First-principles data

Crystal & Space group & System & Theory & Enthalpy of formation [eV per atom] \\
\hline
half-Heusler MgPtSn & - & - & MS-PBEl & -0.73 \\
Mg$_{2}$Si$_{2}$GeO$_{8}$ & C2 & - & MACE-MPA-0+D3(BJ) (machine-learned potential) & -2.72 \\
Y2In2GaN5 & R-3m & - & MACE-MPA-0 (machine-learned potential) & -0.55 \\
NiGeN$_{2}$ & P6$_{3}$/mmc & - & PET-OMat-S (machine-learned potential) & 0.50 \\
Ag2PbGeCl6 & R3 & - & HSE06 hybrid DFT & -0.85 \\
TlInBi$_{2}$S$_{4}$ & R$\bar{3}$m & 2/2 superlattice & HSE06 hybrid DFT & -0.38 \\
cubic Laves phase LaIr$_{2}$ & - & - & HSE06 hybrid DFT & -0.79 \\
RbCoSe2 & I-4m2 & - & HSE06 hybrid DFT & -0.35 \\